As measured, GaAs (F-43m) has a formation enthalpy of -17.7 kcal/mol (298 K). r2SCAN meta-GGA predicts that zinc-blende GaAs has an energy of formation of -0.46 eV/atom. r2SCAN+D4 gives Be4Se3O in P-43m, cubic an energy of formation of -1.19 eV/atom. r2SCAN+SOC gives AlTi7N2 in Fm-3m, cubic (remark: doubtful: it includes the strain energy of another functional's geometry) an energy of formation of -0.95 eV/atom. DFT (PBEsol) gives Li2Na2Cs4Te3Se in Fmm2, orthorhombic an energy of formation of -1.06 eV/atom. r2SCAN+rVV10 gives CdBaGe in P6_3/mmc, hexagonal (remark: doubtful: it includes the strain energy of another functional's geometry) an energy of formation of -0.59 eV/atom. r2SCAN+SOC predicts that Sc2VC2 in C2/c has an energy of formation of -0.71 eV/atom. r2SCAN meta-GGA predicts that AlPt2Y in P6_3/mmc, hexagonal has an energy of formation of -1.27 eV/atom. HSE06 hybrid DFT gives CaSr3SO3 in Pm-3m, cubic an energy of formation of -2.39 eV/atom. r2SCAN meta-GGA gives BeMg3N2O in P4/mmm, tetragonal an energy of formation of -1.49 eV/atom. SCAN predicts that SnAgSc2 in Fm-3m, cubic (remark: doubtful: it includes the strain energy of another functional's geometry) has an energy of formation of -0.58 eV/atom. PET-OMat-S (machine-learned potential) predicts that RhZn2Ga in P63/mmc has an energy of formation of -0.34 eV/atom. r2SCAN+SOC gives Al3BN3Sb in P3m1, trigonal an energy of formation of -0.71 eV/atom. rVV10 gives InPt2TiSr in I-4m2, tetragonal (remark: doubtful: it includes the strain energy of another functional's geometry) an energy of formation of -0.68 eV/atom. PET-MAD-S 1.6 (machine-learned potential) predicts that Ba4Zn2Sb3P in Cm has an energy of formation of -1.10 eV/atom. r2SCAN meta-GGA gives ZnSnBi2 in R3m an energy of formation of 0.06 eV/atom. DFT-LDA predicts that Ni2LaMgSi2 in P-3m1, trigonal has an energy of formation of -0.67 eV/atom. HSE06 hybrid DFT predicts that WCrCl5F in P1, triclinic (remark: not the ground state; doubtful: it includes the strain energy of another functional's geometry) has an energy of formation of -1.20 eV/atom. r2SCAN+rVV10+SOC gives PbSnSeTe in P6_3mc, hexagonal (remark: doubtful: it includes the strain energy of another functional's geometry) an energy of formation of -0.24 eV/atom. r2SCAN meta-GGA predicts that InAg4 in C2/m, monoclinic has an energy of formation of -0.04 eV/atom. When Mg3N2 (Ia-3) is measured, the formation enthalpy is -463.2 kJ/mol, or -0.9601 eV/atom (298 K). DFT (PBEsol) predicts that Mg3N2 in R-3c, rhombohedral has an energy of formation of -0.80 eV/atom. DFT (PBEsol) gives CdSc2O4 in R3m, rhombohedral an energy of formation of -2.79 eV/atom. rev-vdW-DF2 predicts that ordered Rb0.75K0.25I2 in Cm, monoclinic (remark: doubtful: it includes the strain energy of another functional's geometry) has an energy of formation of -1.30 eV/atom. SevenNet-0+D3(BJ) (machine-learned potential) gives GaRbGe in P6_3/mmc, hexagonal an energy of formation of -0.21 eV/atom. LAK gives Ru2HfAs2 in I4/mmm, tetragonal (remark: doubtful: it includes the strain energy of another functional's geometry) an energy of formation of -0.34 eV/atom.